DFT results

Compound, Method, Remark, Result
junction between AlxGa1−xN (x = 0.1875) and InxAl1−xN (x = 0.25) on Al0.1875Ga0.8125N(10−10), HSE06 + spin-orbit coupling, this method failed a lab check: barrier for holes, barrier height for holes going from Al0.1875Ga0.8125N to In0.25Al0.75N 0.193 eV
junction between AlxGa1−xN (x = 0.6875) and GaN on GaN(0001), HSE06 + spin-orbit coupling, this method failed a lab check: barrier for holes, barrier height for holes going from Al0.6875Ga0.3125N to GaN -0.410 eV